Simulation summary

r2SCAN+rVV10 with HSE06 band edges predicts that Cr$_{\mathrm{Tb}}$ in BaTb$_2$S$_4$ (space group #62) (site 4c at 0.08 0.25 0.9) (remark: further charges may be stable) has a number of unpaired spins in the 0 charge state (4f electrons not counted) of 3 and a number of unpaired spins in the -1 charge state (4f electrons not counted) of 4. r2SCAN+rVV10 gives a (10-12) slab of YAgTe$_2$ (space group #156) (AgTe termination above Y, from the bulk band edges) an E$_{vac}$ − E$_{CBM}$ of 3.88 eV. r2SCAN meta-GGA predicts that Te$_{\mathrm{P}}$-V$_{\mathrm{Ga}}$ in cubic GaP (remark: v_Ga can rearrange into a lower defect) has a binding energy E$_b$ for (Te$_{\mathrm{P}}$-V$_{\mathrm{Ga}}$)$^{+}$ formed from Te$_{\mathrm{P}}^{+}$ + V$_{\mathrm{Ga}}^{0}$ (positive = bound) of 0.97 eV, a binding energy E$_b$ for (Te$_{\mathrm{P}}$-V$_{\mathrm{Ga}}$)$^{0}$ formed from Te$_{\mathrm{P}}^{+}$ + V$_{\mathrm{Ga}}^{-}$ (positive = bound) of 1.33 eV, a binding energy E$_b$ for (Te$_{\mathrm{P}}$-V$_{\mathrm{Ga}}$)$^{-}$ formed from Te$_{\mathrm{P}}^{+}$ + V$_{\mathrm{Ga}}^{2-}$ (positive = bound) of 1.59 eV and a binding energy E$_b$ for (Te$_{\mathrm{P}}$-V$_{\mathrm{Ga}}$)$^{2-}$ formed from Te$_{\mathrm{P}}^{+}$ + V$_{\mathrm{Ga}}^{3-}$ (positive = bound) of 1.86 eV. HSE06 hybrid DFT predicts that the (130) surface of Rb2SnAs2 (space group Ibam) (ending in Rb over half a plane of As and As, from the bulk band edges) has an E$_{vac}$ − E$_{CBM}$ of 1.25 eV. HSE06 hybrid DFT predicts that V$_{\mathrm{Mg}}$-V$_{\mathrm{Mg}}$ in periclase (MgO) has a (2-/3-) defect level above the top of the valence band of 2.03 eV and a (2-/3-) defect level below the bottom of the conduction band of 4.51 eV. r2SCAN+rVV10 predicts that a (0 0 1) slab of BaSr$_3$S$_4$ (space group #123) (SrS termination above SrS and SrS, from the bulk band edges) has an E$_{vac}$ − E$_{CBM}$ of 2.20 eV. DD-RSH-CAM predicts that Sb$_{\mathrm{Ge}}$ in K$_4$GeSe$_4$ (space group #218) (site 6c at 0.25 0.5 0) has a (+/0) defect level above the top of the valence band of 2.80 eV, a (+/0) defect level below the bottom of the conduction band of 1.63 eV, a (0/-) defect level above the top of the valence band of 3.46 eV and a (0/-) defect level below the bottom of the conduction band of 0.97 eV. r2SCAN with HSE06 band edges gives As$_{\mathrm{i}}$ in Si-I a no. of unpaired electrons for defect charge +1 of 0.00, a no. of unpaired electrons for defect charge 0 of 1 and a no. of unpaired electrons for defect charge -1 of 0.00. r2SCAN meta-GGA gives a (1 0 0) slab of Al$_2$(B$_3$O$_7$)(OH) (space group #62) (H (out of O$_3$H) termination above O, 2 Al, 2 O, 3 O (out of O$_3$H) and 2 O, from the bulk band edges) an E$_{vac}$ − E$_{CBM}$ of 1.14 eV. r2SCAN with HSE06 band edges gives N$_{\mathrm{S}}$ in Ag$_2$HgSiS$_4$ (space group #31) (site 2a at 0 0.39 0.87, in the growth that favours it most) a defect formation energy with E$_F$ halfway between the VBM and CBM of 2.70 eV. r2SCAN with HSE06 band edges gives Mg$_{\mathrm{Ag}}$ in Ag$_2$MgGeS$_4$ (space group #82) (site 2a at 0 0 0) (remark: further charges may be stable) a no. of unpaired electrons for defect charge +1 of 0.00 and a no. of unpaired electrons for defect charge 0 of 1. RPA+ on r2SCAN's orbitals gives Na migration by the interstitial mechanism in ZrO2 (monoclinic, charge +1) (remark: this method missed its lab check) a migration energy barrier E$_m$ within the (-1 0 2) plane of 2.56 eV. r2SCAN with HSE06 band edges gives V$_{\mathrm{Na}}$ in K$_5$Na$_3$Mo$_4$O$_{16}$ (space group #1) (site 1a at 0.34 0.67 0.68, in the growth that favours it most) a charge-state +1 formation energy (E$_F$ at the VB maximum) of 0.72 eV, a charge-state 0 formation energy (E$_F$ at the VB maximum) of 1.79 eV and a charge-state -1 formation energy (E$_F$ at the VB maximum) of 3.56 eV. r2SCAN with HSE06 band edges gives Li$_{\mathrm{Be}}$ in BeZnSi$_2$As$_4$ (space group #82) (in the growth that favours it most) a charge-state 0 formation energy (E$_F$ at the VB maximum) of 1.07 eV and a charge-state -1 formation energy (E$_F$ at the VB maximum) of 1.12 eV. r2SCAN+rVV10 with HSE06 band edges predicts that Si$_{\mathrm{Be}}$ in Cu$_2$BeSiTe$_4$ (space group #121) (in the growth that favours it most) has a charge-state +2 formation energy (E$_F$ at the VB maximum) of 0.96 eV, a charge-state +1 formation energy (E$_F$ at the VB maximum) of 1.14 eV, a charge-state 0 formation energy (E$_F$ at the VB maximum) of 1.43 eV, a charge-state -1 formation energy (E$_F$ at the VB maximum) of 2.36 eV and a charge-state -2 formation energy (E$_F$ at the VB maximum) of 3.62 eV. r2SCAN with HSE06 band edges predicts that F$_{\mathrm{S}}$ in lisiguangite (BiCuPtS$_3$) (site 4a at 0.24 0.13 0.91) has a (+/-) defect level above the top of the valence band of 0.93 eV and a (+/-) defect level below the bottom of the conduction band of 0.34 eV.